With r2SCAN, we obtain for a freestanding 0.63 nm (110) film of ruthenium aluminide [Pm-3m] (thickness: 3 atomic layers, adsorbate: O (ordered, top side only), coverage: 7.9 atoms/nm²) (remark: magnetic here, unlike the bulk, perhaps spuriously) an adsorption height of O relative to the highest film atom of 0.89 Å, a shortest O(ads)–Al interatomic distance of 1.80 Å and a shortest O(ads)–Ru interatomic distance of 2.18 Å.
With r2SCAN, we obtain for a freestanding 0.67 nm (110) film of rhodium [Fm-3m] (thickness: 5 atomic layers, adsorbate: O (ordered, top side only), coverage: 9.8 atoms/nm²) (remark: magnetic here, unlike the bulk, perhaps spuriously) an adsorption height of O relative to the highest film atom of 0.61 Å and a shortest O(ads)–Rh interatomic distance of 1.98 Å.
With r2SCAN, we obtain for a freestanding 0.71 nm (111) film of scandium trialuminide [Pm-3m] (thickness: 3 atomic layers, adsorbate: O (ordered, top side only), coverage: 3.5 atoms/nm²) an adsorption height of O relative to the highest film atom of 0.81 Å, a shortest O(ads)–Al interatomic distance of 1.83 Å and a shortest O(ads)–Sc interatomic distance of 2.04 Å.
With r2SCAN, we obtain for a freestanding 0.59 nm (101) film of molybdenum disilicide [I4/mmm] (6-atomic-layer slab, Si-terminated on both sides, unrelaxed spacing of 0.99 Å to the subsurface Mo layer, ordered O adlayer of 7.4 atoms/nm² on the top surface) an adsorption height of O relative to the highest film atom of 0.82 Å and a shortest O(ads)–Si interatomic distance of 1.61 Å.
With r2SCAN, we obtain for a free-standing 0.67 nm thick (110) film of W [Im-3m] (3 atomic layers, with 7 O atoms/nm² adsorbed in an ordered layer on the top face) an adsorption height of O relative to the highest film atom of 1.16 Å and a shortest O(ads)–W interatomic distance of 2.00 Å.